Calculated properties

HSE06 on r²SCAN+rVV10 geometries predicts that a freestanding (100)-oriented HfO₂ thin film 8 cation layers thick, cut from the ferroelectric orthorhombic Pca2_1 phase (top and bottom surfaces each losing 2 O per 25 Å² cell and gaining 2 F per O lost, polar direction c) (remark: this method missed its lab check; the k-mesh can miss a band edge) has an ionisation energy from the bulk band edge (mean of both faces) of 10.34 eV.
one-shot HSE06 on r²SCAN+rVV10 orbitals and geometries predicts that a freestanding (101)-oriented ZrO₂ thin film 8 cation layers thick, cut from the ferroelectric orthorhombic Pca2_1 phase (polar direction c, N-for-O substitution on the positive side and F-for-O on the negative side, each at 1 per 37 Å²) (remark: not checked against measurements; the k-mesh can miss a band edge) has an ionization potential of the positively poled surface of 6.62 eV, an IE of the P⁻ face of 7.54 eV, an EA (positive polar face) of 1.89 eV, an electron affinity of the negative polar surface of 2.82 eV and a theoretical band-gap energy (counting any surface states) of 4.72 eV.
one-shot HSE06 on r²SCAN+rVV10 orbitals and geometries gives a free-standing (112) film of 8 cation layers cut from tetragonal (P42/nmc) Hf0.5Zr0.5O2 (indexed on a 3.6 × 3.6 × 5.2 Å cell, Hf and Zr in alternate planes, with 1 H2O taken up on each face per 37 Å² cell) (remark: this method missed its lab check; it may have no barrier to the lower form; sensitive to the arrangement of H; only metastable; the k-mesh can miss a band edge) an ionization energy (IE) from the bulk VBM to the higher of the two faces' vacuum levels of 8.70 eV and an ionization energy (IE) from the bulk VBM to the lower of the two faces' vacuum levels of 8.49 eV.